| Compound | Space group | Method | Remark | Formation enthalpy [eV/atom] |
|---|---|---|---|---|
| HfZrCN | P3m1 | rSCAN | - | -0.99 |
| lithium niobium silver oxide Li4NbAg3O8 | No. 12 | r2SCAN | doubtful: it includes the strain energy of another functional's geometry | -1.40 |
| zirconium(IV) selenide | No. 141 | r2SCAN+D3(BJ) | - | -1.43 |
| nickel molybdenum phosphide NiMoP | No. 189 | PBEsol | - | -0.32 |
| L12 TaRh3 | No. 221 | vdW-DF-cx | - | -0.61 |
| zirconium hafnium oxide ZrHfO4 | No. 119 | MACE-MPA-0 (machine-learned potential) | - | -3.62 |
| rubidium barium zinc fluoride Rb2BaZnF6 | No. 123 | PBE | - | -2.84 |
| Ru-Cu-Al compound RuCuAl | No. 107 | PBEsol | doubtful: it includes the strain energy of another functional's geometry | -0.15 |